[r2SCAN+rVV10] melt-quenched amorphous Si₀.₅La₀.₃₃Ti₀.₁₇O₁.₈₃₅ (remark: a learned potential made the glass; this method failed its lab check; its conductivities tend to be low): Allen-Feldman thermal conductivity (100 K) = 0.364 W/(m K), Allen-Feldman thermal conductivity (150 K) = 0.488 W/(m K), Allen-Feldman thermal conductivity (200 K) = 0.574 W/(m K), Allen-Feldman thermal conductivity (250 K) = 0.635 W/(m K), Allen-Feldman thermal conductivity (400 K) = 0.740 W/(m K), Allen-Feldman thermal conductivity (500 K) = 0.777 W/(m K)
[r2SCAN] a-B₁₁Co₂₂Fe₄₈Si₁₉ (remark: a learned potential made the glass): density = 7.07 g/cm³